* α-Ta₂C, neutral C vacancy, -1.5% biaxial strain in the (0001) plane, 27-atom supercell: PBEsol average outward breathing displacement of the defect's nearest neighbours 0.026 angstrom, maximum change in position of a host atom 0.034 angstrom
* Cu₃MgCd₂P₄ (P4̄2m): PBEsol crystal density 5.194 g/cm^3, ⟨d_NN⟩ 2.420 angstrom, cell length a 5.692 angstrom, c lattice constant 5.562 angstrom, average bond length from Cd to its 8 closest atoms 2.728 angstrom, average bond length from Mg to its 8 closest atoms 2.730 angstrom
* Cr2CO (P-6m2): PBE (remark: doubtful) elastic tensor component C13 167.9 GPa, elastic tensor component C33 678.4 GPa, elastic tensor component C44 106.6 GPa, Poisson's ratio (Hill) 0.282, polycrystalline longitudinal sound velocity 8.699 km s⁻¹, transverse sound velocity v_t of the polycrystalline aggregate 4.793 km s⁻¹
* CdSnS₂ (R3m), freestanding sheet, layer count 1: PBE+D3(BJ) hole effective mass (harmonic mean over directions) 0.279 m_e
* NaAgClBr (R3m), Ag-site Pb, 14.3% Pb doping: PBE cell length a 4.196 angstrom, c lattice constant 20.19 angstrom, average distance from the impurity site to the 6 nearest atoms 2.992 angstrom, ΔV_atom/V_atom 5.196 %
* Pb4SnSeTe4 (R3m), (11-20) surface, 4.6 Å film: PBE specific surface energy 0.16 J/m^2
* HfTiNb4Mn2P4 (Pm): r2SCAN+rVV10 (remark: doubtful: it includes the strain energy of another functional's geometry) ΔH_f -0.88 eV atom⁻¹
* ordered In₀.₅Al₀.₅P₀.₅Sb₀.₅ (R3m), (112̄0) face, 8.6 Å thick film: r2SCAN computed lowest direct bandgap 1.467 eV
* Ga3AlN2P2 (Cmm2), Zn substituting for Ga (site 2 of 2), 16.7% Zn: LDA (remark: doubtful) total magnetization of the cell 0.294 μ_B, maximum site-projected spin moment 0.120 μ_B
* Ta2O5 (Cmmm): PBE+rVV10L (remark: doubtful: it includes the strain energy of another functional's geometry) ΔH_f -2.88 eV atom⁻¹ [expt.: Ta2O5 (β): formation enthalpy = -489 kcal/mol (powder, 298.15 K, combustion bomb calorimetry)]
* Mg₃WO₆ (P2₁/c): HSE06@PBE computed energy band gap 4.99 eV
* MnTe, (110) thin film, thickness ~10 Å, Zn replacing the outermost Mn atoms: PBEsol magnetization M 1.25 μ_B/atom